Task: estimate the HSE06 hybrid DFT result for vanadium on W's site in free-standing monolayer 2H-WTe$_{2}$ (remark: such sites, shapes and spins missed their lab check).
Answer: d$_{min}$(V–Te) in charge state -1 2.68 Å and V Bader charge, charge state -1 1.07 e